the aqueous cleavage of the Ge-Ge bond of GeH2(GeH3)-GeH3 (a cluster model of germanium) by HF2⁻ with NH4⁺, 3 further explicit waters, etchant at 1 mol/L, its parts already together, direct path with no adduct by LC-ωPBE-D3(BJ)/SMD//B3LYP-D4 (remark: this method missed its lab check; in ωB97M-V/SMD it lies below a neighboring minimum, so is no barrier from that side) -> ΔG(TS3, H transfer) vs. separated reactants at 25 °C 162.2 kJ mol⁻¹
aqueous reaction HfF$_{3}$-OSi(OH)$_{3}$ + F⁻ (Hf–O cleavage, Hf silicate cluster model), 3 further explicit waters, etchant at 1 mol/L, a path on which the metal first binds the new group by ωB97M-V/SMD//B3LYP-D4 (remark: this method missed its lab check; no saddle was found, so a constrained structure stands in for it; includes the metal's uptake of water; the metal may hold too few waters; forms with a further bridge, which can be much lower, were left out) -> G(TS3, Hf-O breaking) − ΣG(isolated reactants) at 25 °C -63.4 kJ mol⁻¹
aqueous cleavage of the In-O bond of In(OH)2(H2O)-OSn(OH)3 (a cluster model of an oxide of In, Ga, Zn or Sn, such as IGZO or ITO) by HF2⁻, 3 further explicit waters, etchant at 1 mol/L, a path on which the metal first binds the new group by ωB97M-V/SMD//B3LYP-D4 (remark: this method missed its lab check; in ωB97M-V/SMD it lies below a neighboring minimum, so is no barrier from that side; includes the metal's uptake of water; the metal may hold too few waters; forms with a further bridge, which can be much lower, were left out) -> G(TS3, In-O breaking) − ΣG(isolated reactants) at 25 °C -78.0 kJ mol⁻¹
Si-Si cleavage by OH⁻(aq) in SiGe modeled as the SiH(GeH$_{3}$)$_{2}$-SiH$_{3}$ cluster, 3 further explicit waters, etchant at 1 mol/L, associative path by PBE0-D3(BJ)/SMD//B3LYP-D4 (remark: this method missed its lab check; in ωB97M-V/SMD it lies below a neighboring minimum, so is no barrier from that side) -> ΔG(TS3, H transfer) vs. separated reactants at 25 °C 48.4 kJ mol⁻¹
the aqueous cleavage of the Y-O bond of Y(OH)F(H2O)-OY(OH)2(H2O) (a cluster model of Y2O3) by H3PO4, 3 further explicit waters, etchant at 1 mol/L, a path on which the metal first binds the new group by ωB97M-V/C-PCM//B3LYP-D4 (remark: this method missed its lab check; in ωB97M-V/SMD it lies below a neighboring minimum, so is no barrier from that side; includes the metal's uptake of water; the metal may hold too few waters; forms with a further bridge, which can be much lower, were left out) -> ΔG(TS3, H transfer) vs. separated reactants at 25 °C -181.8 kJ mol⁻¹
the aqueous cleavage of the Si-O bond of Si(OH)3-OSn(OH)3 (a cluster model of a silicate of Sn) by water (helped by H3PO4), 3 further explicit waters, etchant at 1 mol/L, associative path by ωB97M-V/C-PCM//B3LYP-D4 (remark: this method missed its lab check; in ωB97M-V/SMD it lies below a neighboring minimum, so is no barrier from that side; includes the metal's uptake of water; the metal may hold too few waters; forms with a further bridge, which can be much lower, were left out) -> ΔG(TS3, H transfer) vs. separated reactants at 25 °C 23.0 kJ mol⁻¹
aqueous SiF$_{3}$-OSi(OH)$_{2}$F + HF$_{2}$⁻ reaction (Si–O cleavage, SiO$_{2}$ cluster model), 3 further explicit waters, etchant at 1 mol/L, associative path by ωB97M-V/SMD//B3LYP-D4 (remark: this method missed its lab check; in ωB97M-V/SMD it lies below a neighboring minimum, so is no barrier from that side) -> ΔG(TS3, H transfer) vs. separated reactants at 25 °C -52.9 kJ mol⁻¹
aqueous Ge(OH)$_{3}$-OGe(OH)$_{3}$ + H$_{2}$PO$_{4}$⁻ reaction (Ge–O cleavage, GeO$_{2}$ cluster model), 3 further explicit waters, etchant at 1 mol/L, associative path by PBE0-D3(BJ)/SMD//B3LYP-D4 (remark: this method missed its lab check; in ωB97M-V/SMD it lies below a neighboring minimum, so is no barrier from that side) -> G(TS3, Ge-O breaking) − ΣG(isolated reactants) at 25 °C 14.9 kJ mol⁻¹
Si–O bond cleavage in SiF$_{3}$-OSi(OH)$_{2}$F (a cluster model of SiO$_{2}$) by H$_{3}$PO$_{4}$ in aqueous solution, 3 further explicit waters, etchant at 1 mol/L, associative path by ωB97M-V/SMD//B3LYP-D4 (remark: this method missed its lab check; in ωB97M-V/SMD it lies below a neighboring minimum, so is no barrier from that side) -> ΔG(TS3, H transfer) vs. separated reactants at 25 °C 23.1 kJ mol⁻¹
two-HF pathway for Si–N cleavage of the silicon nitride model cluster Si(NH$_{2}$)$_{2}$F-NHSiH$_{3}$ in water, 3 further explicit waters, etchant at 1 mol/L, its parts already together, associative path by PBE0-D3(BJ)/SMD//B3LYP-D4 (remark: this method missed its lab check; in ωB97M-V/SMD it lies below a neighboring minimum, so is no barrier from that side) -> ΔG‡ for Si-F bond formation via TS3 measured from the separated reactants at 25 °C -46.1 kJ mol⁻¹
aqueous Si-O bond breaking by two HF etchant molecules in the Si(CH$_{3}$)(OH)$_{2}$-OSiH$_{3}$ cluster model of low-k carbon-doped oxide, 3 further explicit waters, etchant at 1 mol/L, its parts already together, associative path by ωB97M-V/C-PCM//B3LYP-D4 (remark: this method missed its lab check; in ωB97M-V/SMD it lies below a neighboring minimum, so is no barrier from that side) -> G(TS3, Si-O breaking) − ΣG(isolated reactants) at 25 °C 45.1 kJ mol⁻¹
Si–Si bond cleavage by water in the presence of aqueous ethylenediamine in the Si model cluster Si(OH)$_{3}$-SiH$_{3}$, 3 further explicit waters, etchant at 1 mol/L, associative path by PBE0-D3(BJ)/SMD//B3LYP-D4 (remark: this method missed its lab check; a structure keeps a stray imaginary mode) -> ΔG(TS3, H transfer) vs. separated reactants at 25 °C 1.9 kJ mol⁻¹
the aqueous cleavage of the Si-O bond of SiH2(OSiH3)-OSiH3 (a cluster model of hydrogen silsesquioxane) by water, 3 further explicit waters, in pure water, associative path by LC-ωPBE-D3(BJ)/SMD//B3LYP-D4 (remark: this method missed its lab check; in ωB97M-V/SMD it lies below a neighboring minimum, so is no barrier from that side) -> G$_{rel}$ of the 3rd TS (Si–O bond scission with H transfer, T = 25 °C, zero at isolated reactants) 67.2 kJ mol⁻¹
the aqueous cleavage of the Si-N bond of Si(NHSiH3)2(NH2)-NH2 (a cluster model of silicon nitride) by HF with H3O⁺, 3 further explicit waters, etchant at 1 mol/L, its parts already together, associative path by ωB97M-V/SMD//B3LYP-D4 (remark: this method missed its lab check; no saddle was found, so a constrained structure stands in for it) -> G(TS3, Si-N breaking) − ΣG(isolated reactants) at 25 °C -65.4 kJ mol⁻¹
the aqueous cleavage of the Si-Sn bond of SiH2(OH)-SnH3 (a cluster model of SiGeSn) by HF2⁻, 3 further explicit waters, etchant at 1 mol/L, direct path with no adduct by ωB97M-V/C-PCM//B3LYP-D4 (remark: this method missed its lab check; in ωB97M-V/SMD it lies below a neighboring minimum, so is no barrier from that side) -> ΔG(TS3, H transfer) vs. separated reactants at 25 °C -14.9 kJ mol⁻¹
the aqueous cleavage of the B-N bond of B(OH)2-NHB(NH2)2 (a cluster model of boron nitride) by acid hydrolysis with H3O⁺, 3 further explicit waters, etchant at 1 mol/L, associative path by r²SCAN-D4/SMD//B3LYP-D4 (remark: this method missed its lab check; in ωB97M-V/SMD it lies below a neighboring minimum, so is no barrier from that side) -> G(TS3, B-N breaking) − ΣG(isolated reactants) at 25 °C 8.4 kJ mol⁻¹